1. LiZrSe2 [P-3m1, trigonal], +1.5% uniaxial deformation along [0001]: DFT (LDA) atomic volume 19.0 Å³ per atom
2. Mn2N [P63/mmc, hexagonal], +3.6% equibiaxial strain in (0001): HSE12s lowest optical-branch frequency at the BZ center (negative for an imaginary mode) 118.5 cm^-1
3. Ca2LaN2 [R-3m, rhombohedral]: r²SCAN+D3(BJ) heat of formation -1.17 eV atom⁻¹
4. β1-Ni3Si, +2% uniaxial deformation along [110]: DFT-HSE06 atomic volume 10.5 Å³ per atom
5. Sc2H2ClBr3 [P3m1]: r²SCAN+D3(BJ) (remark: without LO-TO splitting) highest Γ-point phonon frequency 1118 cm^-1
6. Pb4S3O5 [P1, triclinic]: DFT-r2SCAN heat of formation -0.50 eV atom⁻¹
7. ScAsO3 [R3m, rhombohedral]: DFT-PBEsol (remark: without LO-TO splitting) highest Γ-point phonon frequency 728 cm^-1
8. ScTiP2 [R-3m], at 10 GPa: DFT-r2SCAN density of electronic states g(E) within roughly 0.2 eV on either side of the Fermi level 0.461 states/eV per atom, Fermi velocity averaged over the Fermi surface 4.845 10⁵ m/s
9. Al5N2As3 [R3m]: PET-OMat-S (machine-learned potential) heat of formation -0.45 eV atom⁻¹
10. VCrNi8 [P4/m, tetragonal], -2.4% equibiaxial strain in (001): DFT-HSE06 calculated VBM–CBM gap 0.00 eV
11. LaCoPtAs2 [I-4m2, tetragonal]: DFT-r2SCAN (remark: doubtful) atomic volume 19.1 Å³ per atom
12. Nb2In [I4/mmm, tetragonal]: PET-OMat-S (machine-learned potential) lowest optical-branch frequency at the BZ center (negative for an imaginary mode) 151.0 cm^-1
13. SrZrAu2Zn2 [P-3m1]: DFT-HSE06 density of electronic states g(E) within roughly 0.2 eV on either side of the Fermi level 0.527 states/eV per atom
14. RbCdP [P63/mmc, hexagonal]: PET-OMat-S (machine-learned potential) polycrystalline shear modulus in the Voigt-Reuss-Hill approximation 18.34 GPa, VRH-averaged elastic modulus E 44.90 GPa, C11 77.29 GPa, C12 24.20 GPa, C13 7.49 GPa, C33 35.28 GPa
15. Nb4B2SnSe [P-6m2, hexagonal], lattice parameters set to Nb4B2SnS values: DFT-HSE06 (remark: without LO-TO splitting) highest Γ-point phonon frequency 682 cm^-1
16. Ti2PdSi2 [P4/mbm, tetragonal]: DFT-PBEsol (remark: doubtful) phonon-limited in-plane resistivity ρab at room temperature 51.59 micro-ohm cm, e-ph resistivity at room temperature (I ∥ c) 82.01 micro-ohm cm, electron-phonon mass enhancement parameter λ 0.260, electron mean free path λ (300 K) 4.774 nm
17. Pb2GeSn [Pmm2]: DFT-HSE06 lowest optical-branch frequency at the BZ center (negative for an imaginary mode) 16.74 cm^-1
18. Fe3GaZn2 [P6/mmm, hexagonal]: DFT-HSE06 (remark: not the ground state) heat of formation 0.14 eV atom⁻¹
19. YLuF2Cl4 [C2, monoclinic]: DFT-PBEsol heat of formation -2.91 eV atom⁻¹
20. YNiHgGe2 [I-4m2], +0.75% biaxial strain in the (001) plane: WC density of electronic states g(E) within roughly 0.2 eV on either side of the Fermi level 0.269 states/eV per atom
21. Y2ZrRh3 [P-3m1, trigonal]: DFT-PBEsol density of electronic states g(E) within roughly 0.2 eV on either side of the Fermi level 0.659 states/eV per atom, polycrystalline shear modulus in the Voigt-Reuss-Hill approximation 35.59 GPa, VRH-averaged elastic modulus E 98.07 GPa, C11 191.6 GPa, C12 116.5 GPa, C13 104.7 GPa
22. PrPt5 [Cmmm]: DFT-r2SCAN magnetic moment per atom 0.34 μ_B/atom
23. Rb3LaCl6 [R-3, rhombohedral]: SevenNet-0 (machine-learned potential) (remark: without LO-TO splitting) highest Γ-point phonon frequency 232 cm^-1
24. Ba2InSn3 [Cm]: DFT-HSE06 (remark: doubtful: it relaxed to a cell whose proportions differ from the given one's by over 8%) heat of formation -0.57 eV atom⁻¹
25. Mg6GeO8 [Fm-3m, cubic], -4.5% equibiaxial strain in (001): DFT-PBEsol E_strained − E_unstrained 43.95 meV per atom, mean biaxial stress (tension positive) -17.14 GPa
26. YCu3P [I4mm], on the lattice of YRh3P: DFT-PBEsol phonon-limited in-plane resistivity ρab at room temperature 19.87 micro-ohm cm, e-ph resistivity at room temperature (I ∥ c) 14.15 micro-ohm cm, electron-phonon mass enhancement parameter λ 0.326, electron mean free path λ (300 K) 8.021 nm
27. Cd2YBiO6 [R3, rhombohedral]: r²SCAN+rVV10 hole eff. mass (directional harmonic avg.) 3.488 m_0
28. alpha-SnS [Pnma, orthorhombic]: DFT-PBEsol lowest optical-branch frequency at the BZ center (negative for an imaginary mode) 37.91 cm^-1
29. CaMoO4 [P2/c, monoclinic]: DFT-r2SCAN crystal density 4.328 g/cm3, mean NN distance 1.894 Å, unit-cell parameter a 4.945 Å, unit-cell edge length b 5.572 Å, c lattice constant 5.571 Å, conventional unit-cell parameter β 90.01 degrees [experiment: CaMoO4 (tetragonal, I41/a): density = 4.35 g/cm³ (298 K)]
30. YAgSe2 [P2/m, monoclinic]: DFT-HSE06 calculated lowest direct bandgap 2.548 eV
31. CdZrO3 [Pnma]: HSE03 calculated lowest direct bandgap 3.916 eV
32. Pd6AgAu3In2 [Cm]: PET-MAD-S 1.6 (machine-learned potential) lowest optical-branch frequency at the BZ center (negative for an imaginary mode) 61.80 cm^-1